crystal & symmetry & case & functional & remark & result & lab value \\
\hline
MoTi5N6 & P4/mmm & on the lattice of ZrTi5N6 & DFT-PBEsol & - & theoretical band gap 0.00 eV & - \\
L12-ordered Ni3Co & - & - & DFT-r2SCAN & - & spin polarization ratio near the Fermi energy -76.76 %; maximum site-projected spin moment 1.945 μB & Ni3Co (Fm-3m): ordered moment = 1.9 μB (for Co, neutron diffraction) \\
Fe3GaSn2 & P6/mmm & - & BEEF-vdW & - & V/N 17.4 Å³/atom & - \\
AuLi & Pmma & - & HSE12 & - & V/N 15.2 Å³/atom & - \\
KLaSi2O6 & Fm-3m & - & DFT-r2SCAN & - & formation energy from the elements -2.84 eV atom⁻¹ & - \\
rhombohedral Ba3Ta2O8 & R-3m, No. 166 & - & DFT-PBEsol & doubtful & direction-averaged hole mass mh (harmonic mean) 7.617 m₀ & - \\
NaAgGa2S4 & I-4 & - & DD-RSH-CAM & - & theoretical lowest direct bandgap 3.611 eV & - \\
trigonal Mg2SrS3 & P-3m1, No. 164 & - & GLLB-SC & - & me* 0.49 m₀ & - \\
tetragonal Sr2Au & I4/mmm, No. 139 & - & SevenNet-l3i5 (machine-learned potential) & - & G_Hill 13.47 GPa; Hill-averaged Young's modulus 34.44 GPa; elastic stiffness constant C11 45.62 GPa; elastic stiffness constant C12 10.71 GPa; elastic stiffness constant C13 17.21 GPa; elastic stiffness constant C33 53.34 GPa & - \\
tetragonal Li2MgZnSb2 & P-4m2, No. 115 & - & DFT-r2SCAN & - & formation energy from the elements -0.56 eV atom⁻¹ & - \\
MoRu2 & I4/mmm & - & RPA@r2SCAN & - & formation energy from the elements 0.11 eV atom⁻¹ & - \\
NaLaAuBi & F-43m & - & WC & doubtful: the gap is so narrow that the bands may be inverted & me* 0.12 m₀ & - \\
cubic TaAgCo4 & F-43m, No. 216 & fixed TaRhCo4 cell & DFT-r2SCAN & - & magnetic moment per atom 0.94 Bohr magnetons per atom & - \\
hexagonal AlB2N3 & P63mc, No. 186 & at p = 4 GPa & DFT-PBEsol & - & lowest optical phonon frequency at Γ (imaginary shown as negative) 117.7 cm⁻¹; isotropic average of the lattice thermal conductivity tensor at 300 K 119.5 W/(m K); in-plane (⊥ c) lattice thermal conductivity at 300 K 142.7 W/(m K); lattice thermal conductivity parallel to c (300 K) 73.26 W/(m K); average lattice thermal conductivity of the isotopically pure crystal at 300 K 127.4 W/(m K) & - \\
rhombohedral Ga2Al5As4Sb3 & R3m, No. 160 & - & DFT-r2SCAN & - & unit-cell parameter a 4.163 Å; unit cell dimension c 71.41 Å; crystallographic density Dx 4.366 g/cm^3; mean NN distance 2.510 Å & - \\
rhombohedral Ca3Sc4O9 & R3, No. 146 & - & DFT-PBEsol & doubtful & direction-averaged hole mass mh (harmonic mean) 1.282 m₀ & - \\